Simulation summary

Crystal & System & Method & Remark & (1+/0) charge transition level below the CBM [eV] & (0/1−) charge transition level below the CBM [eV] & (1+/0) charge transition level above the VBM [eV] & (0/1−) charge transition level above the VBM [eV] \\
\hline
N on O's site in amorphous InGaZnO4 & at an O site originally bonded to Ga at 1.81 Å, Zn at 2.00 Å, In at 2.10 Å & hybrid DFT (HSE06) & a learned potential made the glass; not checked against measurements, and a related check on crystals missed; a single hole may be bound too weakly; one site in one model & 0.66 & 0.75 & 1.69 & 1.60 \\